RPBE ΔSCF on r²SCAN+rVV10 geometries run on clean NiSi(010) (Pnma setting, b the shortest axis), surface Si atom (bonded to 4 Ni and Si, and to Cl and Mo of the adsorbate; 0.2 Å above the adsorbate-free surface's top heavy atom) beside intact adsorbed MoOCl4, coverage 0.89 per nm² (remark: its lab check passed, but had no case like this; the thin slab distorts; the surface is metastable, as it has a lower form; at best metastable, as a reacted form is lower) finished: core-level Si 2p3/2 binding energy (from the Fermi level, calibrated to one measured line) = 99.86 eV, core-level Si 2p3/2 binding-energy shift (relative to the substrate's own line) = 0.18 eV
r²SCAN+rVV10 run on HfO₂ (T phase, P42/nmc symmetry), clamped to the polar phase's (111) plane at -1% biaxial strain, in its own lowest orientation finished: mean Born effective charge of Hf = 5.28 e, mean Born effective charge of O = -2.64 e
transition-state theory on r²SCAN+rVV10 run on amorphous Al₂O₃ with 7.2×10¹⁴ OH/cm², reaction HCOOH → CHO2* + H*, 1.11 nm² cell, gas at 10 Pa (remark: this method missed its lab check on sticking probabilities; includes a surface proton's move; no saddle was found; one patch of a glass that a learned potential made; the product can fall back, so it assumes a further step that takes 1 s; the slab has a lower form) finished: log10 of the net rate per site in s⁻¹, ignoring competing reactions (150 °C) = 2.9, log10 of the net rate per site in s⁻¹, ignoring competing reactions (250 °C) = -0.3, log10 of the net rate per site in s⁻¹, ignoring competing reactions (350 °C) = -2.4, log10 of the net rate per site in s⁻¹, ignoring competing reactions (450 °C) = -4.0
r²SCAN run on Cl substituting for Cu at the coincidence interface of Al-terminated θ-CuAl2(001) with O-terminated α-quartz SiO2(0001), substituting on the most open Cu site, one solute atom per 1.08 nm², matched at 3:5 surface cells, rotated by 15°, SiO2 strained by 3.5% and -0.4% (remark: not checked against measurements; an idealized interface, with no sites tried inside the SiO2; the partner has distorted; a lower structure may exist; the solute relaxes over 1 Å off that site) finished: segregation energy from a substitutional site in bulk CuAl2 (negative if bound) = -3.33 eV
r²SCAN run on interfacial C in coherently matched Ir(111)/Ru(0001), one solute atom per 0.77 nm², matched at 1:1 surface cells, rotated by 0°, Ru strained by 0.5% and 0.5% (remark: not checked against measurements; an idealized interface, with no sites tried inside the Ru; the conductor would break within itself first) finished: free-surface segregation energy from an interstitial site in bulk Ir (negative if bound) (solute on the Ir fracture surface) = -2.35 eV
B3LYP-D4/C-PCM run on the second transition state in the aqueous cleavage of the Si-N bond of Si(OH)3-N(CH3)2 (a cluster model of SiCN) by H3PO4, 3 further explicit waters, etchant at 1 mol/L, associative path; at this point: Si-N breaks finished: Si-N distance (bond to the leaving group) = 2.765 Å, magnitude of the imaginary frequency = 46 cm-1
r²SCAN+rVV10 run on a free-standing (110) film of 3 cation layers cut from monoclinic (P21/c) ZrO2, bare (remark: not checked against measurements) finished: effective coordination number in cation layer 1 (counted from the face with the higher vacuum level) = 5.2, effective coordination number in cation layer 2 (counted from the face with the higher vacuum level) = 6.3, effective coordination number in cation layer 3 (counted from the face with the higher vacuum level) = 4.4
PBE0-D3(BJ)//ωB97X-D3(BJ) run on gaseous IrO2Br2⁺, singlet, cation of: dibromodioxoiridium finished: electronic energy of the triplet relative to the singlet = 0.27 eV